Calculations on B-doped wurtzite AlN with B on 8.33% of cation sites, confined to alternate (0001) planes (Al<sub>44</sub>B<sub>4</sub>N<sub>48</sub> cell at zero stress, most favorable ferroelectric switching path found without constraints in 48 formula units) with r2SCAN+rVV10 (remark: not checked against measurements) yield a switching barrier of 85.0 meV per formula unit. With HSE06 on r2SCAN+rVV10 geometries, we obtain for polar orthorhombic (Pca21) HfO2 ((111) film at +2% biaxial strain, uniform polarization reversal with oxygen crossing the cation planes, through Pbcm) (remark: not checked against measurements) a switching barrier of 214.5 meV per formula unit. With r2SCAN, we obtain for Ge-substituted wurtzite Al<sub>0.67</sub>Sc<sub>0.33</sub>N (cation-site fraction 12.5%) with compensating cation vacancies (cation-site fraction 4.17%) (σ = 0, Al<sub>24</sub>Sc<sub>16</sub>Ge<sub>6</sub>N<sub>48</sub> SQS (one configuration), lowest path found for P reversal of 48 f.u., no constraint on the path) (remark: not checked against measurements) a switching barrier of 49.7 meV per formula unit. With PBEsol, we obtain for polar orthorhombic Hf<sub>0.5</sub>Zr<sub>0.5</sub>O<sub>2</sub> (space group Pca2₁) ((001) film under +3% biaxial strain, one quasirandom Hf<sub>16</sub>Zr<sub>16</sub>O<sub>64</sub> supercell, lowest of the unconstrained polarization-reversal paths found, 32 f.u. reversed) (remark: not checked against measurements; the path passes a structure below both polar states; its saddle is one of uniform reversal) a switching barrier of 5.8 meV per formula unit. Calculations on wurtzite Al0.75Sc0.25N with Mg on 6.25% of the cation sites and compensating vacancies on 2.08% of the N sites (stress-free, one quasi-random Al33Sc12Mg3N47 cell, uniform polarization reversal through the layered hexagonal structure) with HSE06 on r2SCAN+rVV10 geometries (remark: not checked against measurements) yield a switching barrier of 90.4 meV per formula unit. With PBEsol, we obtain for Er-doped wurtzite AlN with Er on 33.3% of cation sites (no applied stress, one quasirandom Al<sub>32</sub>Er<sub>16</sub>N<sub>48</sub> supercell, single-domain homogeneous reversal by way of the h-BN-type structure) (remark: not checked against measurements) a switching barrier of 162.7 meV per formula unit, an energy of the reversed state relative to the start, with the dopants left in place of 1.8 meV per formula unit and a spontaneous polarization (half the charge switched along c) of 106.3 μC/cm². With r2SCAN, we obtain for polar Pca2₁ Hf<sub>0.5</sub>Zr<sub>0.5</sub>O<sub>2</sub> containing Gd on 6.25% of cation sites together with compensating O-site vacancies on 1.56% of O sites ((111) layer under equibiaxial strain of +1%, one Hf<sub>15</sub>Zr<sub>15</sub>Gd<sub>2</sub>O<sub>63</sub> special quasi-random cell, domain-wall-free switching with interchange of spacer and polar sublayers) (remark: not checked against measurements) a switching barrier of 39.4 meV per formula unit, an energy of the reversed state relative to the start, with the dopants left in place of 13.8 meV per formula unit and a spontaneous polarization (half the charge switched along c) of 43.5 μC/cm². With r2SCAN+rVV10, we obtain for Ce-doped polar orthorhombic ZrO<sub>2</sub> (Pca2₁) with Ce on 6.25% of cation sites ((111) film under -2% biaxial strain, one quasirandom Zr<sub>30</sub>Ce<sub>2</sub>O<sub>64</sub> supercell, lowest of the unconstrained polarization-reversal paths found, 32 f.u. reversed) (remark: not checked against measurements) a switching barrier of 16.8 meV per formula unit. With HSE06 on r2SCAN+rVV10 geometries, we obtain for La-doped wurtzite GaN with La on 4.17% of cation sites (σ = 0, Ga<sub>46</sub>La<sub>2</sub>N<sub>48</sub> SQS (one configuration), lowest path found for P reversal of 48 f.u., no constraint on the path) (remark: not checked against measurements) a switching barrier of 97.6 meV per formula unit. With r2SCAN+rVV10, we obtain for polar Pca2₁ Hf<sub>0.5</sub>Zr<sub>0.5</sub>O<sub>2</sub> containing Ga on 6.25% of cation sites together with compensating O-site vacancies on 1.56% of O sites ((111) layer under equibiaxial strain of +2%, one Hf<sub>15</sub>Zr<sub>15</sub>Ga<sub>2</sub>O<sub>63</sub> special quasi-random cell, domain-wall-free switching with interchange of spacer and polar sublayers) (remark: not checked against measurements; probably an upper bound) a switching barrier of 29.3 meV per formula unit. Calculations on wurtzite GaN with 25% Mg and 25% Zr on the cation sublattice (σ = 0, Ga<sub>24</sub>Mg<sub>12</sub>Zr<sub>12</sub>N<sub>48</sub> SQS (one configuration), lowest path found for P reversal of 48 f.u., no constraint on the path) with LDA (remark: not checked against measurements) yield a switching barrier of 66.3 meV per formula unit. With LDA, we obtain for cation-codoped polar orthorhombic ZrO<sub>2</sub> containing La (6.25% of cation sites) and Nb (6.25% of cation sites) (no applied stress, one quasirandom Zr<sub>28</sub>La<sub>2</sub>Nb<sub>2</sub>O<sub>64</sub> supercell, single-domain homogeneous reversal, Pbcm-mediated, O crossing from one side of the cation planes to the other) (remark: not checked against measurements) a switching barrier of 117.5 meV per formula unit, an energy of the reversed state relative to the start, with the dopants left in place of 1.2 meV per formula unit and a spontaneous polarization (half the charge switched along c) of 67.0 μC/cm².